a mean-field microkinetic model on rev-vdW-DF2 (worse than guessing on published processes) run on thermal ALD of Rh on the Rh(111) surface from alternating pulses of [RhCl(PF3)2]2 and NH3, doses: 10 Pa for 2 s then 100 Pa for 10 s, with 5 s purges (remark: this model missed its lab check; depends on steps whose barriers are unknown; rests on which adsorbates are assumed to crowd each other) finished: lower limit of the ALD temperature window (scanned from 50 to 400 °C) = 300 °C, upper edge of the ALD window within the scanned range of 50 to 400 °C = 400 °C
LAK on r²SCAN geometries run on amorphous InGaZnO4, Zn atom (neighbours O at 1.91, 1.97, 2.02 and 2.15 Å; nearest metal Ga at 2.80 Å; 4.22 Å from the defect) at an O vacancy holding one H (charge 0; as H on metal; the missing O was bonded to 2 Ga and 1 Zn; nearest metals Ga at 1.9 Å, Zn at 2.5 Å, Ga at 2.9 Å, Ga at 3.0 Å and In at 3.6 Å) (remark: not checked against measurements; a learned potential made the glass; the isotropic part lacks core polarization; this form is never the stable one in HSE06) finished: a_iso(⁶⁷Zn) = 11.4 MHz, principal ⁶⁷Zn HFCC (smallest in magnitude) = 3.4 MHz, ⁶⁷Zn hyperfine principal value (intermediate in magnitude) = 10.3 MHz, ⁶⁷Zn HFC tensor principal value of greatest magnitude = 20.5 MHz
transition-state theory on rev-vdW-DF2//r²SCAN+rVV10 run on amorphous Si3N4 with 4.3 NH2 and 4.3 NH per nm², reaction N-H* + HfCp(NMe2)3 → N-Hf(C5H5)(NMe2)2* + HNMe2 (HfCp(NMe2)3 = (cyclopentadienyl)tris(dimethylamido)hafnium) at a full inhibitor layer of trichloro(propyl)silane (bound by Si(nPr)Cl3 + H* → SiC3H7Cl2* + HCl; 2.6 per nm²), less one molecule per cell,, 1.16 nm² cell, gas at 10 Pa (remark: not checked against measurements; its edge-sharing tetrahedra may be unusually reactive; one patch of a glass that a learned potential made; the slab has a lower form; with estimated vibrations) finished: log10(r_net / s⁻¹) per site at 150 °C, competing reactions neglected = -24.0, log10(r_net / s⁻¹) per site at 250 °C, competing reactions neglected = -20.7, log10(r_net / s⁻¹) per site at 350 °C, competing reactions neglected = -18.5
harmonic transition-state theory on optB88-vdW//rev-vdW-DF2 run on reaction Ru(EtCp)* + H* → Ru* + EtCpH* on Ru(10-11), EtCpH: 1-ethylcyclopentadiene (remark: the same calculation in rev-vdW-DF2 missed its lab check on barriers; the saddle is only one stage's, and another may be higher; DFT didn't follow the whole path) finished: log10 of the forward reaction rate per site in s⁻¹ at unit coverages and 200 °C = -12.9, log10 of the forward reaction rate per site in s⁻¹ at unit coverages and 300 °C = -8.6, log10 of the forward reaction rate per site in s⁻¹ at unit coverages and 400 °C = -5.6, log10 of the reverse rate coefficient in s⁻¹ per surface site at 300 °C, for unit coverages of the reacting species = -1.7
B2GP-PLYP-D3(BJ)//ωB97X-D3(BJ) run on gaseous SF2Cl, name: chlorodifluorosulfur finished: adiabatic IE = 8.15 eV, adiabatic electron affinity (AEA) = 3.46 eV
detailed balance with unit sticking on optB88-vdW//rev-vdW-DF2 run on HCN adsorbed on Co/Si-terminated CoSi(100) (remark: the same calculation in rev-vdW-DF2 missed its lab check on binding energies) finished: log₁₀ of the desorption rate coefficient in s⁻¹ at 200 °C = 4.2, log₁₀ of the desorption rate coefficient in s⁻¹ at 300 °C = 6.4, log₁₀ of the desorption rate coefficient in s⁻¹ at 400 °C = 7.8
RPBE//r²SCAN+rVV10 run on amorphous Al2O3 with 7.2 OH per nm², etch step *Al + *OH + HF(g) + H2O(g) → *Al-F + H2O(g) + H2O(g) (HF turning OH into H2O, with H2O as the proton's relay), 1.11 nm² cell (remark: not checked against measurements; a better way to the gas may need less; a lower path may exist; one patch of a glass that a learned potential made; the surface is metastable, as it has a lower form) finished: max_(i<j) (Ej − Ei) along the reaction path, including desorption = 0.36 eV
LAK on r²SCAN geometries run on SiC (polytype 3C, space group F-43m, dopant As, C-site dopant occupancy 3.12%, concentration 1.5×10²¹ cm⁻³), regularly spaced neutral dopants, constrained to the pristine r2SCAN cell, no SO coupling (remark: not checked against measurements; the Fermi level is uncertain) finished: penetration of the Fermi level into the conduction band = 0.531 eV
r²SCAN+rVV10 run on wz-AlN with a cation-site Lu concentration of 33.3%, (0001) monodomain film, in-plane biaxial strain +2%, a single quasi-random Al32Lu16N48 configuration (remark: not checked against measurements) finished: piezoelectric constant e33 = 2.68 C/m2, piezoelectric constant e31 = -0.70 C/m2, piezoelectric constant e15 = -0.17 C/m2, e31,f = -2.36 C/m2
transition-state theory on HSE06-D3(BJ)//r²SCAN+rVV10 run on α-cristobalite SiO2(101) with 4.9 single silanols per nm², reaction O-H* + SiMe3Cl + H2O → O-SiMe3* + HCl + H2O (first ligand exchange), 1.63 nm² cell (remark: r2SCAN+rVV10 missed its lab check on barriers) finished: log₁₀ of the first-order rate constant for reaction from the adsorbed state, in s⁻¹, at 100 °C = -5.8, log₁₀ of the first-order rate constant for reaction from the adsorbed state, in s⁻¹, at 200 °C = -2.3, log₁₀ of the first-order rate constant for reaction from the adsorbed state, in s⁻¹, at 300 °C = 0.0, log₁₀ of the first-order rate constant for reaction from the adsorbed state, in s⁻¹, at 400 °C = 1.6
ωB97X-D3(BJ) run on gaseous CClI3⁻, doublet, anion of: chlorotriiodomethane finished: stockholder (Hirshfeld) charge on C = -0.16 e, stockholder (Hirshfeld) charge on Cl = -0.10 e, least positive Hirshfeld partial charge among the iodine atoms = -0.50 e, maximum Hirshfeld atomic charge q_max(I) = -0.12 e, net Hirshfeld spin population at the C site = 0.34, net Hirshfeld spin population at the Cl site = 0.06
rev-vdW-DF2 run on solid Ga(BH4)(Me)2, molecular crystal, space group P212121, 4 formula units per primitive cell (remark: this method missed its lab check on differences between like compounds; melting and decomposition are ignored; this method overstates metal-organics' vapor pressures, on average over tenfold; this functional's sublimation energies depend on the pseudopotentials) finished: log10 of the vapor pressure in Pa at -75 °C = -0.7, log10 of the vapor pressure in Pa at -25 °C = 2.4, log10 of the vapor pressure in Pa at 25 °C = 4.5, temperature for a sublimation pressure of 1 Torr = 242 K
HSE06 hybrid DFT run on Ge vacancy near the interface of pseudomorphic Si0.75Ge0.25 on Si(001), distance from interface 1 into Si0.75Ge0.25 = 2.1 Å, 4 bonds to Si (remark: one site in one model) finished: net spin magnetic moment in charge state +1 = 1 μB, nearest Si–Si spacing across the vacancy for q = +1 = 3.16 angstrom, largest Hirshfeld atomic magnetic moment, on Si, in charge state +1 = 0.44 μB
r²SCAN+rVV10 run on (2×1)-reconstructed Si(100) surface with one Si–OH and one Si–H per dimer, all Si–OH on the same side of the row, C atom (in C12H33HfN4; bonded to 3 H and C; C-C 1.53 Å; one of 3 alike) of reacted Hf(NEtMe)4 (turned into C12H33HfN4 (with H from the slab, on O)), adsorbed at an areal density of 0.42/nm² (remark: other products may be lower) finished: C–H bond length = 1.09 angstrom, vertical distance above the highest heavy atom of the adsorbate-free surface = 6.1 angstrom
ωB97M-V/C-PCM//B3LYP-D4 run on aqueous cleavage of the Si-B bond of Si(OH)3-BH3⁻ (a cluster model of boron-doped silicon) by OH⁻, dissociative mechanism, 3 additional explicit waters, etchant concentration 1 mol/L (remark: this method missed its lab check; the change with temperature is unreliable; continuum solvation is poor at so high a charge) finished: log10 of the reaction rate per bond in 1/s from the Eyring equation at 80 °C with 1 M etchant = -9.3
PBEsol on HSE06 geometries run on monoclinic ZrO2 (space group P21/c), interstitial C, charge +3, spin 1/2, about C1 symmetry, nucleus: Zr with 7 O at 2.03 to 2.25 Å and 1 C at 2.65 Å, 2.65 Å from the atom with the most spin (remark: this charge is never the stable one; the isotropic part is numerically unsure by about 3 MHz; the isotropic part lacks core polarization) finished: isotropic ⁹¹Zr HFCC = -11.3 MHz
HISS run on O vacancy with 2 La in place of Hf and Zr beside it near the interface of orthorhombic Hf0.5Zr0.5O2(100) on amorphous SiO2, at a depth of 0.3 Å in orthorhombic Hf0.5Zr0.5O2, measured from interface 1 (remark: one site in one model; shallow levels aren't counted) finished: favoured charge state with the Fermi level at the valence band edge of orthorhombic Hf0.5Zr0.5O2 = 0.00 e, lowest-energy charge state with the Fermi level at the conduction-band minimum of orthorhombic Hf0.5Zr0.5O2 = -2 e
transition-state theory on optB88-vdW//r²SCAN+rVV10 run on clean Mo(110) surface, reaction Mo(NtBu)2(NMe2)2 → Mo(NtBu)(NMe2)2* + NtBu* (Mo(NtBu)2(NMe2)2 = bis(tert-butylimido)bis(dimethylamido)molybdenum) at a full inhibitor layer of butanethiol (bound by BuSH → C4H9S* + ½ H2; 5.9 per nm²), 1.54 nm² surface unit cell, gas-phase pressure of 10 Pa (remark: not checked against measurements; a surface atom is drawn up, over an unknown barrier; from a constrained structure, not a true saddle; the top may be a constrained point on the way into the layer; with estimated vibrations) finished: log10(k/s⁻¹) from the adsorbed state at 250 °C = -73.0
HSE06 ΔSCF on r²SCAN+rVV10 geometries run on a-HfO2 with OH coverage of 6.7 nm⁻², Al atom (bonded to 2 C and Cl, and to O of the surface) of intact adsorbed AlMe2Cl, adsorbed at an areal density of 0.84/nm² (remark: its lab check passed, but had no case like this; one small patch, and a learned potential made the glass; its calibration, in a metal, may not carry over) finished: aluminum 2p3/2 ionisation energy referred to the adsorbate-free surface's vacuum level after calibration against a single measured line = 77.43 eV
rev-vdW-DF2//r²SCAN+rVV10 run on ZrCl4 adsorbed on hydroxylated bixbyite In2O3(111), with 3.4 bridging OH per nm², coverage 0.56 per nm², reacted: split into ZrCl3 (on In and O) and Cl (on In), 1 Zr-Cl bond opened (remark: not checked against measurements; other products may be lower) finished: reactive adsorption energy E_ads vs. gas-phase adsorbate (more negative = stronger binding) = -2.84 eV
HSE06 at r²SCAN's lattice run on MgO (space group Fm-3m), B on Mg's site next to Ti on Mg's site, charge +2, C1 but nearly Cs symmetry, local vibrational mode: the 3rd highest of 4, mostly of atoms other than the defect's B (remark: its lab check passed, but had no case like this) finished: mode frequency (harmonic) = 881 1/cm
r²SCAN+rVV10 run on Cu2O(100) with 5.6 bridging OH/nm² (model of native copper oxide), reaction Hf(NMe2)4 → Hf(NMe2)3* + NMe2* (Hf(NMe2)4 = tetrakis(dimethylamido)hafnium) at a full inhibitor layer of bis(dimethylamino)dimethylsilane (bound by SiMe2(NMe2)2 + H* → SiC4H12N* + C2H7N; 1.4 per nm²), less one molecule per cell,, lateral cell area: 1.43 nm² (remark: not checked against measurements; from a constrained structure, not a true saddle) finished: ETS − E(separated reactants) = -0.88 eV, reaction barrier from the adsorbed state = 0.67 eV
PBE0-D3(BJ)//ωB97X-D3(BJ) run on dissociation of an isolated CH4 molecule into CH3 and H⁻ upon capture of a free electron (remark: not checked against measurements) finished: 0 K thermochemical limit for the reaction = 3.74 eV
harmonic transition-state theory on RPBE//rev-vdW-DF2 run on Al(CH2CHCH2)Cl(a) → Al(CH2CHCH2)(a) + Cl(a) on NiAl(110)-Al/Ni finished: log10(kf/s⁻¹) at 200 °C = 5.8, log10(kf/s⁻¹) at 300 °C = 7.1, log10(kf/s⁻¹) at 400 °C = 8.0, log10 of the reverse rate coefficient in s⁻¹ per surface site at 300 °C, for unit coverages of the reacting species = 11.4